crystal & case & functional & remark & result \\
\hline
bare hexagonal La2O3(0001) & Cl atom (bonded to 2 La of the surface) of reacted SiH2Cl2 (split into ClH2Si (on La and O) and Cl (on La)), coverage 0.83 per nm² & HSE06 ΔSCF on r2SCAN+rVV10 geometries & its lab check passed, but had no case like this; other products may be lower; a little less sure, as it converged slowly & Cl 2p3/2 binding energy (referenced to the vacuum level of the adsorbate-free surface, calibrated to one measured line) 202.44 eV \\
adsorbate-free wurtzite-type ZnO(10$\bar{1}$0) & Cl atom (in Cl2Ti; bonded to Ti, and to Zn of the surface) of the adsorbed product of the step TiCl3* → TiCl2* + Cl* (earlier: TiCl4 dissociates at its bond to Cl), coverage 0.75 × 10¹⁴ cm⁻² & PBEsol ΔSCF on r2SCAN+rVV10 geometries & its lab check passed, but had no case like this; the product may have lower forms & Cl 2p3/2 binding energy (referenced to the vacuum level of the adsorbate-free surface, calibrated to one measured line) 203.81 eV \\
O(2×2)/Ru(0001) surface with hcp-site O at 1/4 ML coverage & Cl atom (bonded to Ga; one of 2 alike) of intact adsorbed GaCl3, coverage 0.99 × 10¹⁴ cm⁻² & r2SCAN ΔSCF on r2SCAN+rVV10 geometries & its lab check passed, but had no case like this; at best metastable, as a reacted form is lower & Cl 2p3/2 BE (vs. E$_F$, one-point calibration to experiment) 198.73 eV \\
AlN(10-10), with one NH2 on each top Al and one H on each top N & Cl atom (bonded to Si; one of 2 alike) of intact adsorbed SiCl4, coverage 1.08 per nm² & HSE06 ΔSCF on r2SCAN+rVV10 geometries & its lab check passed, but had no case like this & Cl 2p3/2 binding energy (referenced to the vacuum level of the adsorbate-free surface, calibrated to one measured line) 202.11 eV \\
hydroxylated α-quartz SiO$_2$(10$\bar{1}$0) with 7.6 vicinal silanol groups per nm² & Cl atom (bonded to B; accepting an H bond from O; one of 3 alike) of intact adsorbed BCl3, coverage 0.76 × 10¹⁴ cm⁻² & HSE06 ΔSCF on r2SCAN+rVV10 geometries & its lab check passed, but had no case like this & Cl 2p3/2 binding energy (referenced to the vacuum level of the adsorbate-free surface, calibrated to one measured line) 205.00 eV \\
bare β-Si3N4(10-10) & Cl atom (bonded to Si) of intact adsorbed SiH2Cl2, coverage 0.76 per nm² & HSE06 ΔSCF on r2SCAN+rVV10 geometries & its lab check passed, but had no case like this; at best metastable, as a reacted form is lower & Cl 2p3/2 binding energy (referenced to the vacuum level of the adsorbate-free surface, calibrated to one measured line) 206.32 eV \\
bare bixbyite In2O3(111) & Cl atom (in Cl4Ta; bonded to Ta, and to In of the surface; Cl-Ta 2.55 Å, Cl-surface In 2.51 Å) of reacted TaCl5 (split into Cl4Ta (on In and O) and Cl (on In)), coverage 0.56 per nm² & r2SCAN ΔSCF on r2SCAN+rVV10 geometries & its lab check passed, but had no case like this; other products may be lower & Cl 2p3/2 binding energy (referenced to the vacuum level of the adsorbate-free surface, calibrated to one measured line) 204.09 eV \\
pristine surface of amorphous HfO$_2$ & Cl atom (in Cl3Hf; bonded to Hf; Cl-Hf 2.34 Å) of reacted HfCl4 (split into Cl3Hf (on Hf and O) and Cl (on Hf)), coverage 0.84 × 10¹⁴ cm⁻² & PBEsol ΔSCF on r2SCAN+rVV10 geometries & its lab check passed, but had no case like this; one small patch, and a learned potential made the glass; other products may be lower & Cl 2p3/2 binding energy (referenced to the vacuum level of the adsorbate-free surface, calibrated to one measured line) 204.05 eV \\
bare Co(0001) & Cl atom (in Cl3OW; bonded to W, and to Co of the surface) of reacted WOCl4 (split into Cl3OW (on Co) and Cl (on Co)), coverage 1.19 per nm² & PBEsol ΔSCF on r2SCAN+rVV10 geometries & its lab check passed, but had no case like this; other products may be lower & Cl 2p3/2 BE (vs. E$_F$, one-point calibration to experiment) 198.90 eV \\
pristine (010) facet of β-phase Ga$_2$O$_3$ & Cl atom (in Cl3Zr; bonded to Zr, and to Ga of the surface; one of 2 alike) of reacted ZrCl4 (split into Cl3Zr (on Ga and O) and Cl (on Ga)), coverage 0.73 × 10¹⁴ cm⁻² & PBEsol ΔSCF on r2SCAN+rVV10 geometries & its lab check passed, but had no case like this; the surface is metastable, as it has a lower form; other products may be lower & Cl 2p3/2 binding energy (referenced to the vacuum level of the adsorbate-free surface, calibrated to one measured line) 204.67 eV \\
clean 4H-SiC(11$\bar{2}$0) surface & Cl atom (bonded to Hf; Cl-Hf 2.33 Å) of intact adsorbed HfCl4, coverage 0.93 × 10¹⁴ cm⁻² & r2SCAN ΔSCF on r2SCAN+rVV10 geometries & its lab check passed, but had no case like this & Cl 2p3/2 binding energy (referenced to the vacuum level of the adsorbate-free surface, calibrated to one measured line) 204.52 eV \\
bare (111)-oriented rhodium surface & Cl atom (in Cl3Si; bonded to Si, and to Rh of the surface; one of 2 alike) of the adsorbed product of the step SiCl4 → SiCl3* + Cl*, coverage 1.01 × 10¹⁴ cm⁻² & PBEsol ΔSCF on r2SCAN+rVV10 geometries & its lab check passed, but had no case like this; the product may have lower forms & Cl 2p3/2 BE (vs. E$_F$, one-point calibration to experiment) 199.04 eV \\
bare (100) face of TiN & Cl atom (bonded to W) of intact adsorbed WOCl4, coverage 0.86 × 10¹⁴ cm⁻² & RPBE ΔSCF on r2SCAN+rVV10 geometries & its lab check passed, but had no case like this; a charge-transfer final state, so the main line may lie higher & Cl 2p3/2 BE (vs. E$_F$, one-point calibration to experiment) 197.98 eV \\
0.25 ML O(fcc)/Ir(111)-(2×2) & Cl atom (bonded to Mo; one of 2 alike) of intact adsorbed MoOCl4, coverage 0.98 × 10¹⁴ cm⁻² & RPBE ΔSCF on r2SCAN+rVV10 geometries & its lab check passed, but had no case like this; at best metastable, as a reacted form is lower & Cl 2p3/2 BE (vs. E$_F$, one-point calibration to experiment) 197.44 eV \\
bare (010) surface of NiSi (space group Pnma, b < a and b < c) & Cl atom (bonded to Si) of intact adsorbed SiMe2Cl2, coverage 0.89 × 10¹⁴ cm⁻² & PBEsol ΔSCF on r2SCAN+rVV10 geometries & its lab check passed, but had no case like this; the thin slab distorts; the surface is metastable, as it has a lower form; at best metastable, as a reacted form is lower & Cl 2p3/2 BE (vs. E$_F$, one-point calibration to experiment) 200.34 eV \\
bare, unpassivated ($\bar{1}$11) surface of the monoclinic polymorph of ZrO$_2$ & Cl atom (bonded to 3 Zr of the surface) of the adsorbed product of the step SiCl3* → SiCl2* + Cl* (earlier: Si2Cl6 dissociates at its bond to SiCl3; SiCl3 = trichlorosilyl), coverage 0.75 × 10¹⁴ cm⁻² & PBEsol ΔSCF on r2SCAN+rVV10 geometries & its lab check passed, but had no case like this; the product may have lower forms & Cl 2p3/2 binding energy (referenced to the vacuum level of the adsorbate-free surface, calibrated to one measured line) 204.27 eV \\
bare θ-TaN(0001), ending in Ta & Cl atom (in Cl2Hf; bonded to Hf, and to Ta of the surface; one of 2 alike) of reacted HfCl4 (split into Cl2Hf (on Ta) and 2 × Cl (on Ta)), coverage 1.12 × 10¹⁴ cm⁻² & RPBE ΔSCF on r2SCAN+rVV10 geometries & its lab check passed, but had no case like this; the surface is metastable, as it has a lower form; other products may be lower & Cl 2p3/2 BE (vs. E$_F$, one-point calibration to experiment) 199.11 eV \\
bare (111)-oriented silver surface & Cl atom (in ClMoO2; bonded to Mo) of the adsorbed product of the step MoO2Cl2 → MoO2Cl* + Cl*, coverage 0.87 × 10¹⁴ cm⁻² & RPBE ΔSCF on r2SCAN+rVV10 geometries & its lab check passed, but had no case like this; the product may have lower forms & Cl 2p3/2 BE (vs. E$_F$, one-point calibration to experiment) 198.59 eV \\